First-principles data

We ran BLYP on Pt substituting for Si in SiN2 (Pa-3) (1 in 8) (remark: doubtful: it includes the strain energy of another functional's geometry) and found that its substitution energy is 3.72 eV.
When FeVP₂O₈F₂ (P1̄, no. 2) is calculated with DFT-r2SCAN, the maximum site-projected spin moment is 4.212 Bohr magnetons.
When SrCa₂Zn₂Si₂ (R3̄m, no. 166) is calculated with MACE-MPA-0 (machine-learned potential), the incompressibility is 37 GPa.
When a vanadium dopant on a Ga site (site 2 of 2) in gamma-GaSe (12.5% V) is calculated with LDA+U, the cell spin magnetic moment is 2.031 Bohr magnetons and the maximum site-projected spin moment is 2.338 Bohr magnetons.